1. HfZr4MoSi4 [#83]: r²SCAN mean density of states in a window of roughly ±0.2 eV centred on E_F 0.461 states/eV per atom
2. MgZn3SeTe3 [#160], fixed MgCd3SeTe3 cell: HSE06 theoretical smallest direct gap 1.685 eV
3. Cd4Hf3SnO12 [#2], +3% [001] uniaxial strain: N12-SX theoretical smallest direct gap 3.793 eV, median photon energy of the optical transitions 9.732 eV
4. Ba4Pd [Fdd2]: MACE-MPA-0 (machine-learned potential) B_0 12 GPa
5. Fe3MnCo2Ni6 [#6]: PBEsol volume per atom 10.8 Å³/atom
6. IrAl2BiO8 [Cmmm]: TM mean density of states in a window of roughly ±0.4 eV centred on E_F 0.222 states/eV per atom, DOS spin polarization near E_F 5.29 %, largest on-site spin moment 0.857 μ_B
7. CaAgBi [P63mc], at 4 GPa: r²SCAN+SOC volume per atom 24.8 Å³/atom
8. Cs2NaP [#194], fixed Rb2NaP cell: PBEsol elastic stiffness constant C33 37.12 GPa, elastic stiffness constant C44 14.65 GPa, isotropic Poisson ratio (VRH) 0.294, polycrystalline longitudinal elastic wave velocity v_l 3.125 km/s, polycrystalline shear wave velocity 1.688 km/s, Debye temperature from elastic wave velocities 174.8 K
9. HfMo2N2 [Immm]: r²SCAN mean density of states in a window of roughly ±0.2 eV centred on E_F 0.428 states/eV per atom, G_Hill 96.99 GPa, Hill-averaged Young's modulus 261.8 GPa, isotropic Poisson ratio (VRH) 0.350, polycrystalline longitudinal elastic wave velocity v_l 6.159 km/s, polycrystalline shear wave velocity 2.961 km/s
10. Ir2Ni [#164], under biaxial strain of -0.75% in the (11-20) plane: r²SCAN mean density of states in a window of roughly ±0.2 eV centred on E_F 1.148 states/eV per atom, average band velocity magnitude at E_F 4.382 10⁵ m/s, strain energy 2.985 meV/atom, ⟨σ_∥⟩ (tension positive) -5.007 GPa
11. TiMo3N4 [#10], under biaxial strain of +3% in the (001) plane: r²SCAN theoretical band gap 0.00 eV
12. PbSnMgTe3 [C2/c], C2 order with 71% unlike pairs: AK13 (remark: doubtful: a label or description may not fit the structure that was computed) median photon energy of the optical transitions 2.587 eV
13. YCu2Sn2 [#129]: HSE06 theoretical band gap 0.00 eV
14. chalcopyrite LiGaSe2: PBEsol formation energy -0.88 eV atom⁻¹
15. CaCrRh2 [P4/mmm]: WC mean density of states in a window of roughly ±0.2 eV centred on E_F 0.793 states/eV per atom, average band velocity magnitude at E_F 3.153 10⁵ m/s, DOS spin polarization near E_F 35.79 %, largest on-site spin moment 1.814 μ_B
16. SnTi3C2Se2 [#156], 4 GPa: SCAN mean density of states in a window of roughly ±0.2 eV centred on E_F 0.371 states/eV per atom
17. BaCa2NP [#123]: PET-OMAD-S (machine-learned potential) formation energy -0.88 eV atom⁻¹
18. C8H6O4S2W [#2], 2 GPa: r²SCAN0 theoretical band gap 3.19 eV
19. CsAlTe2 [#15]: PBEsol (remark: without LO-TO splitting) highest optical phonon frequency at Γ 355 cm-1
20. Cd3HgTe4 [#42], uniaxial [110] strain of +1.5%, laterally clamped: HSE06 theoretical smallest direct gap 1.008 eV, hole conductivity effective mass (directional harmonic mean) 0.184 m_0 [experimental value: Cd0.75Hg0.25Te (alloy, F-43m): optical gap = 1.15 eV (film, electrodeposited as x = 0.72, annealed at 300 C with Hg loss, optical absorption)]
21. InGaP2 [#25]: HSE06 theoretical band gap 0.00 eV [experimental value: Ga0.5In0.5P (alloy, F-43m): band gap = 1.98 eV]
22. PbZnTe2 [#156]: LDA formation energy -0.15 eV atom⁻¹
23. BaAlCuTe2Se [Cmc21]: r²SCAN mass per unit volume 5.576 g/cm^3, average nearest-neighbor distance 2.673 Å, lattice parameter a 4.104 Å, b-axis length 14.25 Å, cell length c 11.45 Å, average Al-site bond length (6 nearest neighbors) 2.845 Å
24. CsLiCdF6 [#163]: HSE06 theoretical band gap 0.00 eV